First-principles data

bare TiN(100), surface Ti atom (bonded to 5 N, and to Cl of the adsorbate; level with the adsorbate-free surface's top heavy atom) beside reacted SiMe3Cl (split into C3H9Si (on N and Ti) and Cl (on Ti)), coverage 0.86 per nm² | RPBE ΔSCF on r2SCAN+rVV10 geometries (remark: its lab check passed, but had no case like this; other products may be lower) | Ti 2p3/2 BE shift from the substrate signal 0.35 eV